Calculated properties

ordered Si0.5Ge2.5N4 (I-4), (001) biaxial strain, ε = -0.75% | DFT-PBE | electron band mass 0.25 m0
BaPbZr2O6 (P4/mmm) | revPBE | electron band mass 0.96 m0
Pb2CaI6 (P3m1), (0001) biaxial strain, ε = +0.75% | PBE+D3(BJ) | electron band mass 0.35 m0
Si2GeO6 (C222), (001) biaxial strain, ε = -1% | DFT (LDA) | electron band mass 0.54 m0
Zr3Si3N8 (C2) | DFT-PBEsol | electron band mass 0.65 m0
antifluorite lithium telluride | PW91 | electron band mass 0.36 m0
MgSnO2 (P4mm) | PBE+D3(BJ) | electron band mass 0.51 m0
GeAl2SnO6 (R3) | DFT-PBE | electron band mass 0.68 m0
YSc3In2N6 (Cm), uniaxial strain ∥ [100]: -0.75% | WC (remark: doubtful) | electron band mass 0.35 m0
Mg2HgSeTe2 (I-4m2) | PBEsol+D3 | electron band mass 0.10 m0
ScGaN2 (P3m1) | LDA (VWN) | electron band mass 0.22 m0
Li2TaNbO6 (P4/m) | DFT (r2SCAN) | electron band mass 0.47 m0
Sr2BiTaO6 (R-3) | DFT-PBEsol (remark: doubtful) | electron band mass 0.80 m0
In2Ga2Al3Sb7 (I-4m2) | DFT-PBE (remark: doubtful: the gap is so narrow that the bands may be inverted) | electron band mass 0.02 m0
SnGeSSe, freestanding sheet, -1% uniaxial strain along the shortest lattice vector | WC | electron band mass 0.17 m0
Y2O2Te (I4/mmm), +1% biaxial strain in the (001) plane | DFT-PBE | electron band mass 1.84 m0